Calculated properties

Ga1 Pt3, slab cut parallel to the (101) plane, approx. thickness 9 Å, Co instead of the outermost Pt / EV93 / electronic DOS in a window of about ±0.2 eV centered on the Fermi energy 0.723 states/eV per atom / spin polarization P close to the Fermi level -47.17 % / highest spin moment of any atom 1.918 μB
Co2 La1 Zn5, slab cut parallel to the (010) plane, thickness t ≈ 7 Å (ordered-cell indices), Cd substitution at the outermost Zn sites / TM / electronic DOS in a window of about ±0.2 eV centered on the Fermi energy 0.635 states/eV per atom
IrRh2CoAl4 (space group R-3m), (10-10) surface, 6.0 Å film / r2SCAN+rVV10 / electronic DOS in a window of about ±0.2 eV centered on the Fermi energy 0.335 states/eV per atom / spin polarization P close to the Fermi level -22.70 % / highest spin moment of any atom 1.432 μB
Ir2 Pd1 Y4 (101̄1) (space group No. 166), 12.3 Å thick film / r2SCAN-L / electronic DOS in a window of about ±0.2 eV centered on the Fermi energy 0.714 states/eV per atom
Hf4CN3 (space group P4/mmm), (110) surface, 11.3 Å film / HSE / electronic DOS in a window of about ±0.2 eV centered on the Fermi energy 0.232 states/eV per atom
TaRu3, (0001) film, about 9 Å thick, with Al for the outermost Ru / HSE / electronic DOS in a window of about ±0.2 eV centered on the Fermi energy 0.592 states/eV per atom
Au1 Ca1 La1 Pd1 (110) (space group No. 216), 7.6 Å thick film / HSEsol+SOC / electronic DOS in a window of about ±0.2 eV centered on the Fermi energy 0.600 states/eV per atom
BaFeP (space group P4/nmm) / TM / electronic DOS in a window of about ±0.2 eV centered on the Fermi energy 0.765 states/eV per atom
Pt1 Rh4 Ti5 (110) (space group No. 123), 4.1 Å thick film / HSEsol / electronic DOS in a window of about ±0.2 eV centered on the Fermi energy 0.702 states/eV per atom
TiWB2 (space group Pmc21), (010) surface, 9.0 Å film / r2SCAN+SOC / electronic DOS in a window of about ±0.2 eV centered on the Fermi energy 0.449 states/eV per atom
Cu1 Ni2 Ti1 (space group No. 59) / GGA-PBEsol / electronic DOS in a window of about ±0.2 eV centered on the Fermi energy 0.542 states/eV per atom
Ca1 La2 Te3, slab cut parallel to the (101̄0) plane, slab thickness ca. 12 Å, Miller indices {211} in the underlying cubic lattice, Lu substitution at the outermost La positions / MS1 / electronic DOS in a window of about ±0.2 eV centered on the Fermi energy 0.615 states/eV per atom
Ca1 Sc1 Se2 (100) (space group No. 129), 7.9 Å thick film / vdW-DF3-opt2 / electronic DOS in a window of about ±0.2 eV centered on the Fermi energy 0.521 states/eV per atom
Al3 Ge2 Mn1 Y3 (101̄0) (space group No. 189), 6.0 Å thick film / r²SCAN (remark: not the ground state) / electronic DOS in a window of about ±0.2 eV centered on the Fermi energy 0.450 states/eV per atom / spin polarization P close to the Fermi level -45.09 % / highest spin moment of any atom 3.514 μB
Zr2Ta2MoC5 (space group Imm2), (010) surface, 9.0 Å film / HSE / electronic DOS in a window of about ±0.2 eV centered on the Fermi energy 0.244 states/eV per atom
MoP2 (space group Cmc21), (100) surface, 6.2 Å film / r2SCAN+rVV10 / electronic DOS in a window of about ±0.2 eV centered on the Fermi energy 0.720 states/eV per atom